Computed values

- zinc-blende CdTe (F-43m), Ag_Cd, charge -1, atom: Cd with 4 Te at 2.80 to 2.85 Å, 4.6 Å from the defect: PBEsol ΔSCF on r2SCAN geometries (remark: such values missed their lab check, which had only other elements) core-level Cd 3d binding-energy shift (relative to the perfect crystal) -0.29 eV